First-principles data

CoKRbF$_{5}$ in C2/m; PBE+U; calculated gap between filled and empty bands at the mesh's k-points, which can be wider than the band gap (0 if under 0.1 eV): 2.30 eV
In$_{4}$VLa$_{3}$ in Cmcm; PBE; calculated gap between filled and empty bands at the mesh's k-points, which can be wider than the band gap (0 if under 0.1 eV): 0.00 eV
GaCoBaF$_{7}$ in C2; r²SCAN; calculated gap between filled and empty bands at the mesh's k-points, which can be wider than the band gap (0 if under 0.1 eV): 1.90 eV
Co$_{5}$FeO$_{8}$ in R-3m; r²SCAN; calculated gap between filled and empty bands at the mesh's k-points, which can be wider than the band gap (0 if under 0.1 eV): 0.96 eV
Zr$_{2}$NiKF$_{11}$ in P-1; r²SCAN; calculated gap between filled and empty bands at the mesh's k-points, which can be wider than the band gap (0 if under 0.1 eV): 3.25 eV
Co$_{3}$Ta$_{2}$Ti in P-3; PBE; calculated gap between filled and empty bands at the mesh's k-points, which can be wider than the band gap (0 if under 0.1 eV): 0.00 eV
MnNa$_{5}$O$_{4}$ in Pmn2$_{1}$; PBE+U; calculated gap between filled and empty bands at the mesh's k-points, which can be wider than the band gap (0 if under 0.1 eV): 1.50 eV
ZnCo$_{2}$Rb$_{3}$F$_{9}$ in Cm; PBE+U; calculated gap between filled and empty bands at the mesh's k-points, which can be wider than the band gap (0 if under 0.1 eV): 3.34 eV
CrTiBa$_{2}$O$_{6}$ in P3m1; r²SCAN; calculated gap between filled and empty bands at the mesh's k-points, which can be wider than the band gap (0 if under 0.1 eV): 0.00 eV
NiBaKO$_{3}$ in Cmce; r²SCAN; calculated gap between filled and empty bands at the mesh's k-points, which can be wider than the band gap (0 if under 0.1 eV): 1.48 eV
Mn$_{7}$Lu$_{4}$Ge$_{6}$ in Im-3m; PBE; calculated gap between filled and empty bands at the mesh's k-points, which can be wider than the band gap (0 if under 0.1 eV): 0.00 eV
Pt$_{2}$CoIrO$_{6}$ in Cmmm; r²SCAN; calculated gap between filled and empty bands at the mesh's k-points, which can be wider than the band gap (0 if under 0.1 eV): 0.00 eV
NiAuF$_{3}$ in R-3; PBE+U; calculated gap between filled and empty bands at the mesh's k-points, which can be wider than the band gap (0 if under 0.1 eV): 0.18 eV
LiMn2F6 in P321; PBE+U; calculated gap between filled and empty bands at the mesh's k-points, which can be wider than the band gap (0 if under 0.1 eV): 0.43 eV
NiLaBa$_{3}$O$_{6}$ in R-3c; r²SCAN; calculated gap between filled and empty bands at the mesh's k-points, which can be wider than the band gap (0 if under 0.1 eV): 0.00 eV
MnBe$_{3}$CsF$_{9}$ in P-6c2; r²SCAN; calculated gap between filled and empty bands at the mesh's k-points, which can be wider than the band gap (0 if under 0.1 eV): 4.44 eV
BaYFe$_3$O$_7$ in Cmm2, No. 35; r²SCAN; calculated gap between filled and empty bands at the mesh's k-points, which can be wider than the band gap (0 if under 0.1 eV): 1.97 eV
MnZrBa$_{2}$O$_{6}$ in Fm-3m; PBE+U; calculated gap between filled and empty bands at the mesh's k-points, which can be wider than the band gap (0 if under 0.1 eV): 1.69 eV
Tb3Co2Ge3 in Cmcm; PBE (remark: 4f levels left out); calculated gap between filled and empty bands at the mesh's k-points, which can be wider than the band gap (0 if under 0.1 eV): 0.00 eV
lead nickel vanadate in R-3; PBE+U; calculated gap between filled and empty bands at the mesh's k-points, which can be wider than the band gap (0 if under 0.1 eV): 3.17 eV
Rb2K2Co3O5 in P-1; PBE+U; calculated gap between filled and empty bands at the mesh's k-points, which can be wider than the band gap (0 if under 0.1 eV): 1.47 eV
MnCsOF$_{3}$ in Pbam; PBE+U; calculated gap between filled and empty bands at the mesh's k-points, which can be wider than the band gap (0 if under 0.1 eV): 0.00 eV
FeTl$_{2}$MgF$_{7}$ in Imma; r²SCAN; calculated gap between filled and empty bands at the mesh's k-points, which can be wider than the band gap (0 if under 0.1 eV): 2.04 eV
NbMnAgO$_{4}$ in P4$_{1}$22; r²SCAN; calculated gap between filled and empty bands at the mesh's k-points, which can be wider than the band gap (0 if under 0.1 eV): 1.90 eV
Co$_{2}$K$_{14}$O$_{9}$ in P-3; r²SCAN; calculated gap between filled and empty bands at the mesh's k-points, which can be wider than the band gap (0 if under 0.1 eV): 0.37 eV
Co$_{2}$GdSiC in Cmcm; PBE+U; calculated gap between filled and empty bands at the mesh's k-points, which can be wider than the band gap (0 if under 0.1 eV): 0.00 eV
LiNiZrO4 in Pmc21; r²SCAN; calculated gap between filled and empty bands at the mesh's k-points, which can be wider than the band gap (0 if under 0.1 eV): 0.59 eV
VLi$_{2}$F$_{5}$ in C2/c; r²SCAN; calculated gap between filled and empty bands at the mesh's k-points, which can be wider than the band gap (0 if under 0.1 eV): 0.99 eV
Mn$_{6}$ScGe$_{6}$ in P6/mmm; PBE; calculated gap between filled and empty bands at the mesh's k-points, which can be wider than the band gap (0 if under 0.1 eV): 0.00 eV
Fe$_{21}$V$_{2}$B$_{6}$ in Fm-3m; PBE; calculated gap between filled and empty bands at the mesh's k-points, which can be wider than the band gap (0 if under 0.1 eV): 0.00 eV
Sn$_{4}$In$_{2}$Mn$_{6}$Pr in P6/mmm; PBE (remark: 4f levels left out); calculated gap between filled and empty bands at the mesh's k-points, which can be wider than the band gap (0 if under 0.1 eV): 0.00 eV
VBiSr$_{2}$O$_{6}$ in I4mm; PBE+U; calculated gap between filled and empty bands at the mesh's k-points, which can be wider than the band gap (0 if under 0.1 eV): 1.94 eV